Computed values

Formula & Space group & Case & Theory & Result & observed \\
\hline
PbGe$_3$ (lead germanide) & P6$_3$mc & - & DFT (PBE) & density 6.204 g/cm³; mean distance to the nearest neighbour 2.564 Å; lattice constant a 4.294 Å; lattice constant c 14.25 Å; mean distance from the Pb site to its 4 nearest neighbours 2.730 Å & - \\
AlB$_3$N$_4$ & Imm2 & - & r²SCAN+rVV10 & longest distance from N to its first shell of neighbours 1.566 Å & - \\
3C-SiC & F-43m & +3% biaxial strain in the (111) plane, other dimensions held & HSE06 hybrid DFT & computed band gap 2.1 eV & unstrained SiC (3C, zincblende, F-43m): band gap 2.4 eV (298 K) \\
WAl$_2$B$_2$ (tungsten aluminum boride) & Imm2 & - & MACE-MPA-0 (machine-learned potential) & formation energy 0.1 eV/atom & - \\